First-principles data

V2AlC in P63/mmc, Hf migration by the vacancy mechanism, on Al's site, paired with a vacancy of Al
functional: PBEsol on r2SCAN geometries
remark: the same calculation in r2SCAN missed its lab check
activation energy of diffusion at a fixed vacancy concentration: 0.86 eV

Al3Ru2 in I4/mmm, tetragonal, scandium diffusion by exchange with a vacancy, substituting for Ru, as a complex with a vacant Ru site
functional: RPBE on r2SCAN geometries
remark: the same calculation in r2SCAN missed its lab check; a structure wasn't relaxed in its final electronic state; an upper bound
activation energy of diffusion at a fixed vacancy concentration: 2.48 eV

AlTi2N in P63/mmc, hexagonal, tantalum diffusion by exchange with a vacancy, substituting for Al, as a complex with a vacant Al site
functional: PBEsol on r2SCAN geometries
remark: the same calculation in r2SCAN missed its lab check
activation energy of diffusion at a fixed vacancy concentration: 0.90 eV

TaN in P-6m2, hexagonal, rhodium diffusion by exchange with a vacancy, substituting for N, as a complex with a vacant N site
functional: optB86b-vdW on r2SCAN geometries
remark: the same calculation in r2SCAN missed its lab check
activation energy of diffusion at a fixed vacancy concentration: 2.82 eV

HfC in Fm-3m, Ni migration by the vacancy mechanism, on C's site, paired with a vacancy of C
functional: optB86b-vdW on r2SCAN geometries
remark: the same calculation in r2SCAN missed its lab check
activation energy of diffusion at a fixed vacancy concentration: 2.97 eV